{"formula": "MnFe9CoPt", "sg": "I4/mmm", "case": "I4/mmm order with 100% unlike pairs", "xc": "BEEF-vdW", "remark": "doubtful: it includes the strain energy of another functional's geometry", "E_form [eV/atom]": -0.02}
{"formula": "LiS", "sg": "Fm-3m", "xc": "WC", "remark": "doubtful: it includes the strain energy of another functional's geometry", "energy relative to the P63/mmc phase [meV atom⁻¹]": 407.6}
{"formula": "TiNiAl4", "sg": "P-1", "xc": "SevenNet-0 (machine-learned potential)", "speed of sound (shear waves, polycrystal) [km s⁻¹]": 2.563, "Debye temperature ΘD from the average sound velocity [K]": 348.3}
{"formula": "CaGeTe2", "sg": "P4/mmm", "xc": "TASK", "harmonic mean of the directional hole effective masses [m_0]": 0.072}
{"formula": "Co2Pd3Mn4", "sg": "C2/m", "xc": "PET-OMat-S (machine-learned potential)", "incompressibility [GPa]": 77}
{"formula": "CaAgPb2", "sg": "P4/nmm", "xc": "DFT-LDA", "modulus of rigidity (Hill average) [GPa]": 17.99, "aggregate Young's modulus Y (VRH) [GPa]": 48.52, "elastic constant C11 [GPa]": 80.89, "elastic constant C12 [GPa]": 39.29, "elastic constant C13 [GPa]": 41.55, "elastic constant C33 [GPa]": 74.08}
{"formula": "ordered Mo0.5W0.5O3", "sg": "P4mm", "case": "-1.6% strain applied along the [110] axis", "xc": "DFT (PBEsol)", "mean atomic volume [Å^3/atom]": 13.8}
{"formula": "In2Se", "sg": "Fmm2", "xc": "rev-vdW-DF2", "density of states N(E) averaged over approximately EF ± 0.2 eV [states/eV per atom]": 0.258, "average Fermi velocity [10⁵ m/s]": 6.659}
{"formula": "NiCdF6", "sg": "R-3", "case": "-1% strain applied along the [0001] axis", "xc": "hybrid DFT (HSE06)", "effective mass of electrons [m_0]": 2.91}
{"formula": "C9H11NO3", "sg": "P1", "case": "at 1 GPa", "xc": "GW (G₀W₀@r²SCAN)", "calculated direct band gap [eV]": 5.835}
{"formula": "NdGa2Sb", "sg": "P4/mmm", "xc": "SevenNet-l3i5 (machine-learned potential)", "remark": "without LO-TO splitting", "highest phonon wavenumber at q = 0 (without LO–TO splitting) [cm⁻¹]": 118}
{"formula": "Ti2Cr", "sg": "I4/mmm", "case": "+1.5% biaxial strain in the (001) plane", "xc": "DFT (PBEsol)", "density of states N(E) averaged over approximately EF ± 0.2 eV [states/eV per atom]": 1.775, "average Fermi velocity [10⁵ m/s]": 2.393, "strain energy per atom [meV atom⁻¹]": 5.065, "⟨σ∥⟩ (tension positive) [GPa]": 3.449}
{"formula": "Mn4SnC2As", "sg": "P-6m2", "case": "at the lattice parameters of Mn4GeC2As", "xc": "DFT-LDA", "remark": "doubtful", "magnetocrystalline anisotropy energy (positive for an easy axis) [meV atom⁻¹]": -0.042, "magnetocrystalline anisotropy energy density (positive for an easy axis) [MJ/m³]": -0.644, "element-resolved orbital moment for the most magnetic element [Bohr magnetons]": 0.001}
{"formula": "Pd7Ge", "sg": "Fm-3m", "case": "-1.2% biaxial strain in the (001) plane", "xc": "rSCAN", "density of states N(E) averaged over approximately EF ± 0.2 eV [states/eV per atom]": 1.219}
{"formula": "brookite TiO2", "case": "sheared by +2.25% between the [001] and [010] axes", "xc": "PET-OMAD-S (machine-learned potential)", "strain energy per atom [meV atom⁻¹]": 1.294, "shear stress σs [GPa]": 1.771}
{"formula": "RuIrNi2Cu8", "sg": "I4/mmm", "xc": "MACE-MPA-0 (machine-learned potential)", "elastic constant C44 [GPa]": 99.00, "VRH Poisson's ratio": 0.340, "longitudinal wave speed cL in a polycrystal [km s⁻¹]": 4.777, "speed of sound (shear waves, polycrystal) [km s⁻¹]": 2.353, "Debye temperature ΘD from the average sound velocity [K]": 341.4}
{"formula": "ScTi2MnO6", "sg": "R3", "xc": "DFT (r2SCAN)", "mean atomic volume [Å^3/atom]": 10.9}
{"formula": "NbMo2Ni", "sg": "R-3m", "xc": "hybrid DFT (HSE06)", "remark": "doubtful: it includes the strain energy of another functional's geometry", "E_form [eV/atom]": 0.41}
{"formula": "MAX-phase Nb2GaC", "case": "uniaxial [11-20] strain of +2.4%, laterally clamped", "xc": "rev-vdW-DF2", "density of states N(E) averaged over approximately EF ± 0.2 eV [states/eV per atom]": 0.456}
{"formula": "AgInSn", "sg": "F-43m", "xc": "LAK", "calculated band-gap energy [eV]": 0.00}
{"formula": "Sn6SSeTe4", "sg": "Cm", "case": "at the lattice parameters of Pb6SSeTe4", "xc": "vdW-DF-C09", "calculated band-gap energy [eV]": 0.31}
{"formula": "TaNb3Mo3Al", "sg": "R3", "xc": "MACE-MPA-0 (machine-learned potential)", "modulus of rigidity (Hill average) [GPa]": 61.95, "aggregate Young's modulus Y (VRH) [GPa]": 167.4, "elastic constant C11 [GPa]": 265.3, "elastic constant C12 [GPa]": 143.1, "elastic constant C13 [GPa]": 157.3, "elastic constant C33 [GPa]": 243.3}
{"formula": "Ti5S4Se6", "sg": "Cm", "case": "Cm order with 47% unlike pairs", "xc": "rev-vdW-DF2", "density of states N(E) averaged over approximately EF ± 0.4 eV [states/eV per atom]": 0.338, "E_rel (reference: C2/m ordering, 53% unlike pairs) [meV atom⁻¹]": -2.936}
{"formula": "In5GaP6", "sg": "P3m1", "case": "-2% equibiaxial strain in (0001)", "xc": "PET-OMat-S (machine-learned potential)", "strain energy per atom [meV atom⁻¹]": 8.781, "⟨σ∥⟩ (tension positive) [GPa]": -2.821}
{"formula": "Cu4Ga", "sg": "I-42m", "xc": "DFT-LDA", "remark": "doubtful: it includes the strain energy of another functional's geometry", "E_form [eV/atom]": 0.31}
{"formula": "Ba6Pt5O15", "sg": "R32", "xc": "hybrid DFT (HSE06)", "remark": "doubtful: a missing or small moment may come from starting with too little spin, or none", "calculated direct band gap [eV]": 1.167}
{"formula": "La2GeBr2", "sg": "R-3m", "case": "at the lattice parameters of La2SnBr2", "xc": "r²SCAN+D3(BJ)", "effective mass of electrons [m_0]": 0.56}
{"formula": "CoCu6Al7", "sg": "P2/m", "xc": "BEEF-vdW", "density of states N(E) averaged over approximately EF ± 0.4 eV [states/eV per atom]": 0.267}
{"formula": "InGaWO6", "sg": "P-31c", "xc": "B3PW91", "calculated band-gap energy [eV]": 4.44}
{"formula": "LaTaO4", "sg": "Cmc2_1", "xc": "hybrid DFT (HSE06)", "calculated band-gap energy [eV]": 4.87}
{"formula": "L12 TiCo3", "sg": "Pm-3m", "case": "-0.75% uniaxial strain along [111]", "xc": "DFT-LDA", "density of states N(E) averaged over approximately EF ± 0.2 eV [states/eV per atom]": 1.414, "average Fermi velocity [10⁵ m/s]": 2.327, "largest atomic spin magnetic moment [Bohr magnetons]": 0.000}
{"formula": "RbKSc2S4", "sg": "P-6m2", "xc": "hybrid DFT (HSE06)", "a [Å]": 3.835, "c-axis lattice parameter [Å]": 14.87, "density [g/cm3]": 3.005, "mean NN distance [Å]": 2.765}